DFT results

Crystal, Symmetry, System, Functional, Bulk modulus K [GPa]
Hg2SSe, P3m1, -, PET-OMAD-S (machine-learned potential), 53
CdAl2O4, #227, fixed ZnAl2O4 cell, PBEsol, 289